First-principles data

| Compound | Space group | System | Method | Remark | Density of states within about 0.2 eV of the Fermi level [states/eV per atom] |
|---|---|---|---|---|---|
| hexagonal ScZrSnC(10-10) surface | P6<sub>3</sub>mc | 11.6 Å film | EV93 | doubtful | 0.455 |
| monoclinic TaMo(010) surface | C2/m | 9.0 Å film | DFT-HSE06 | - | 0.643 |
| hexagonal YCuSi(11-20) surface | P6<sub>3</sub>/mmc | 6.1 Å film | DFT-r2SCAN | - | 0.769 |
| tetragonal TiPd<sub>3</sub>(100) surface | I4/mmm | 7.7 Å film | DFT-PBEsol | - | 0.624 |
| tetragonal MoPd<sub>8</sub>(110) surface | I4/mmm | 17.4 Å film | DFT-PBEsol | - | 0.910 |
| tetragonal Nb<sub>4</sub>NiAs(101) surface | P4/mcc | 7.8 Å film | DFT-r2SCAN | - | 0.925 |
| tetragonal Ta<sub>3</sub>W<sub>2</sub>Ru(101) surface | P4/mmm | 12.1 Å film | DFT-r2SCAN | - | 0.648 |
| orthorhombic LaYNi<sub>2</sub>Ge<sub>4</sub>(110) surface | Amm2 | 4.4 Å film | r²SCAN+rVV10 | - | 0.569 |